Calculated properties

* TaWRe2 [Fm-3m]: Meep, on r²SCAN image contrast of the mask's dense lines 90.7 %, mask's best-focus shift between two pitches 8.8 nm
* YHfZr4GeNbO16 [P-42m]: r²SCAN net magnetic moment μ 0.00 μB per atom
* MnCrNbO6 [P42nm]: r²SCAN+U B0 231 GPa
* CuAl2Si2As5 [C2]: HSE06 theoretical Eg^dir 1.17 eV
* ZrCuSiAs-type LaZnAsO [P4/nmm], temperature: 300: Boltzmann equation in PET-MAD, on a structure that the potential relaxed and DFT didn't isotropic average of the lattice thermal conductivity κl at 300 K from MLP-based BTE calculations 5.79 W/mK, highest principal lattice thermal conductivity at 300 K from the Peierls–Boltzmann equation with a machine-learned force field 7.46 W/mK, lattice thermal conductivity along the least conductive direction at 300 K (BTE, machine-learned potential) 2.44 W/mK, MLIP-based Boltzmann-transport lattice thermal conductivity anisotropy (highest/lowest direction) at 300 K 3.07, orientation-averaged phonon thermal conductivity at 300 K excluding phonon-isotope scattering (BTE with MLIP force constants) 5.82 W/mK, mode-averaged relative phonon linewidth ⟨Γ/ω⟩ (MLFF + BTE, 300 K) 2.18 %
* (11-20)-oriented V2CrMnSi surface [R3m]: r²SCAN electron work function 4.59 eV
* BeAl2GeN4 [I-42m]: r²SCAN atomic volume 9.9 A^3/atom
* Nb3Sb2Te5 [I-43m], no spin: r²SCAN+rVV10 ΔHf -0.50 eV per atom
* MoO3 [R-3c]: r²SCAN density 4.70 g cm⁻³, E_hull (compound itself excluded from the hull) 106 meV atom⁻¹, cohesive energy (E_coh) 5.50 eV per atom [measured: MoO3 (Pnma): density = 4.7 g/cm³ (given as relative density); MoO3 (orthorhombic, Pnma): cohesive energy = 2136 kJ/mol (atomization energy at 0 K)]
* InS9 [R-3], gap: HSE06, wavelength: 589, thickness: 500: an independent-particle absorption spectrum (r²SCAN, shifted to HSE06's gap) theoretical optical absorption edge minus bandgap 0.26 eV, refractive index at a wavelength of 589 nm 2.89, birefringence at 589 nm 0.228
* Cu2S [P43212], temperature: 300: r²SCAN highest principal lattice thermal conductivity (LTC) at 300 K from an r2SCAN phonon BTE calculation 1.21 W/mK, average lattice thermal conductivity κL at 300 K without isotope scattering (Boltzmann transport equation, r2SCAN) 1.11 W/mK, r2SCAN BTE 4ph share of heat-carrying phonon scattering at T = 300 K 16.7 %, Λ50 at 300 K (phonon BTE, r2SCAN) 12.5 nm, κph,a (300 K, r2SCAN BTE) 1.21 W/mK, b-axis lattice thermal conductivity at 300 K from the Boltzmann transport equation with r2SCAN 1.21 W/mK [measured: Cu2S (phase not stated): thermal conductivity = 0.00418 W/(cm K) (293.2 K, electrical conductivity 370 S/cm)]
* Ag2WMoO6 [Fm-3m]: r²SCAN absolute reflectance anisotropy between polarizations at 555 nm 0 points
* ScB4 [P4/mbm]: r²SCAN spin polarization of the current (negative for minority spin) 0.00 %, lowest Drude plasma frequency in any crystal direction 2.77 eV, largest principal plasma frequency 4.08 eV, ρ0λ 28.0 10⁻¹⁶ Ω m², resistivity × electron MFP, best axis 18.3 10⁻¹⁶ Ω m², resistivity times electron mean free path along the axis where the product is largest 38.0 10⁻¹⁶ Ω m²
* ordered Sr0.75Ca0.25O [Pm-3m]: r²SCAN (remark: without LO-TO splitting) maximum zone-center phonon frequency (no LO-TO splitting) 348 cm-1
* Ca3LaIn4 [R-3m]: r²SCAN, with independent particles 365 nm k value of the film 2.50, film RI at 365 nm 1.25
* Be2Si9S20 [P-42m], temperature: 300: r²SCAN highest principal lattice thermal conductivity (LTC) at 300 K from an r2SCAN phonon BTE calculation 7.43 W/mK, average lattice thermal conductivity κL at 300 K without isotope scattering (Boltzmann transport equation, r2SCAN) 4.06 W/mK, r2SCAN BTE 4ph share of heat-carrying phonon scattering at T = 300 K 16.1 %, Λ50 at 300 K (phonon BTE, r2SCAN) 17.4 nm, κph,a (300 K, r2SCAN BTE) 2.19 W/mK, b-axis lattice thermal conductivity at 300 K from the Boltzmann transport equation with r2SCAN 2.19 W/mK